At the optPBE-vdW level, neutral V(Bi) (next to 8 Bi and 4 La) in CaLaBi6 in P4/mmm, No. 123 (32-atom host supercell, chemical potentials taken from the elemental phases) (remark: doubtful: it includes the strain energy of another functional's geometry) shows a defect formation enthalpy ΔHf of 0.59 eV.
According to MACE-MPA-0 (machine-learned potential), neutral Co(Al) (11-fold site) in TiCoAl5 in P4/mmm, No. 123 (28-atom host supercell, chemical potentials taken from the elemental phases) has a defect formation enthalpy ΔHf of 0.38 eV.
At the PET-OMat-S (machine-learned potential) level, neutral V(Se) (site 2 of 4) in InBi4Se7 in P-3m1, No. 164 (36-atom host supercell, chemical potentials taken from the elemental phases) (remark: doubtful: it includes the strain energy of another functional's geometry) shows a defect formation enthalpy ΔHf of 1.38 eV.
According to SOGGA, neutral Cu(Ge) in CuTiGe in P63mc, No. 186 (36-atom host supercell, chemical potentials taken from the elemental phases) (remark: doubtful: it includes the strain energy of another functional's geometry) has a defect formation enthalpy ΔHf of 1.26 eV.
At the GGA-PBEsol level, neutral V(Te) in Pd5Ag2Te in I4mm, No. 107 (32-atom host supercell, chemical potentials taken from the elemental phases) shows a defect formation enthalpy ΔHf of 2.76 eV.
According to DFT-LDA, neutral Ag(Ti) (next to 8 Al, 2 Ni and 2 Ti) in Ti4NiAgAl6 in Imm2, No. 44 (24-atom host supercell, chemical potentials taken from the elemental phases) (remark: doubtful: it includes the strain energy of another functional's geometry) has a defect formation enthalpy ΔHf of 1.59 eV.
According to HSE, neutral Ca(i) in CaPt3P in I4mm, No. 107 (25-atom host supercell, chemical potentials taken from the elemental phases) (remark: doubtful: it includes the strain energy of another functional's geometry) has a defect formation enthalpy ΔHf of 2.34 eV.
At the GGA-PBEsol level, neutral V(La) in LaBrI2 in P21/m, No. 11 (32-atom host supercell, chemical potentials taken from the elemental phases) (remark: doubtful) shows a defect formation enthalpy ΔHf of 8.76 eV.
According to r2SCAN+rVV10, neutral Co(i) in Zr4CoAg in P4/mmm, No. 123 (24-atom host supercell, chemical potentials taken from the elemental phases) (remark: doubtful: it includes the strain energy of another functional's geometry) has a defect formation enthalpy ΔHf of 1.34 eV.
At the r2SCAN+D3(BJ)-ATM level, neutral V(Zn) in Sc4AgZn2Al in R-3m, No. 166 (32-atom host supercell, chemical potentials taken from the elemental phases) shows a defect formation enthalpy ΔHf of 1.76 eV.
According to MACE-MPA-0+D3(BJ) (machine-learned potential), neutral V(Ga) (site 2 of 2) in ordered Ga0.5Al0.5Sb in P-4m2, No. 115 (48-atom host supercell, chemical potentials taken from the elemental phases) has a defect formation enthalpy ΔHf of 1.33 eV.
According to HSE, neutral V(Si) (site 1 of 3) in ordered Ge0.75Si0.25 in P3, No. 143 (72-atom supercell, Ge-rich conditions) (remark: doubtful: it includes the strain energy of another functional's geometry) has a defect formation enthalpy ΔHf of 3.29 eV.
According to HSE, a neutral Ti-on-Si antisite (next to 6 Mo) in Ti2MoC2Si in P-6m2 (48-atom cell, from the pure elements) (remark: doubtful: it includes the strain energy of another functional's geometry) has a defect formation enthalpy ΔHf of 0.00 eV.
According to GGA-PBEsol, a neutral In vacancy (next to 2 Hg and 4 Te) in In4HgTe3 in P2/c (32-atom cell, from the pure elements) has a defect formation enthalpy ΔHf of 0.51 eV.
According to GGA-PBEsol, neutral H(i) in La2WO6 in P21/c, No. 14 (36-atom host supercell, chemical potentials taken from the elemental phases) has a defect formation enthalpy ΔHf of 0.50 eV.
At the r2SCAN+SOC level, neutral Al(La) in LaIrAl in Pnma, No. 62 (24-atom host supercell, chemical potentials taken from the elemental phases) (remark: doubtful: it includes the strain energy of another functional's geometry) shows a defect formation enthalpy ΔHf of 1.24 eV.
According to GGA-PBEsol, neutral V(Se) (site 5 of 5) in Pb4Sn2Se5Te in P3m1, No. 156 (36-atom host supercell, chemical potentials taken from the elemental phases) (remark: doubtful) has a defect formation enthalpy ΔHf of 2.02 eV.
At the r²SCAN level, neutral Ga(As) (next to 2 Al, 1 Ga and 1 In) in InGaAlAs3 in C2, No. 5 (36-atom host supercell, chemical potentials taken from the elemental phases) shows a defect formation enthalpy ΔHf of 2.66 eV.
At the DFT-LDA level, neutral V(P) (site 1 of 3) in ordered In0.4Ga0.6P in C2, No. 5 (30-atom host supercell, chemical potentials taken from the elemental phases) (remark: doubtful: it includes the strain energy of another functional's geometry) shows a defect formation enthalpy ΔHf of 3.04 eV.
At the rMS-RPBEl level, a neutral Co vacancy in Co2Al3 in I4/mmm (25-atom cell, Al-rich) (remark: doubtful: it includes the strain energy of another functional's geometry) shows a defect formation enthalpy ΔHf of 0.05 eV.
According to r²SCAN, a neutral Cu vacancy in AgCu2Al2 in P4/mbm (40-atom cell, from the pure elements) has a defect formation enthalpy ΔHf of 0.37 eV.
At the optB88-vdW level, neutral Co(i) in MoCo3Si5 in I-4m2, No. 119 (36-atom host supercell, chemical potentials taken from the elemental phases) (remark: doubtful: it includes the strain energy of another functional's geometry) shows a defect formation enthalpy ΔHf of -0.02 eV.
At the MACE-MPA-0 (machine-learned potential) level, neutral O(i) in ordered Cd0.5Zn0.5Te in P-4m2, No. 115 (32-atom host supercell, chemical potentials taken from the elemental phases) shows a defect formation enthalpy ΔHf of -0.36 eV.
According to GGA-PBEsol, neutral V(O) in PbFCl-type zirconium oxide sulfide (24-atom host supercell, chemical potentials taken from the elemental phases) has a defect formation enthalpy ΔHf of 4.47 eV.